Calculated properties

MoTe8W3 [P-6m2] (-3% biaxial strain in the (0001) plane) was studied in DFT (LDA), where its electron effective mass equals 0.39 m0.
Within Stillinger-Weber (force field), SeTe3Zn4 [Pm] is found to have a polycrystalline shear modulus in the Voigt-Reuss-Hill approximation of 26.00 GPa, a VRH-averaged elastic modulus E of 68.80 GPa, a VRH Poisson's ratio of 0.323, a polycrystalline longitudinal elastic wave velocity vl of 4.222 km/s, a S-wave velocity of the polycrystalline material of 2.158 km/s and a Debye temperature from elastic wave velocities of 240.3 K.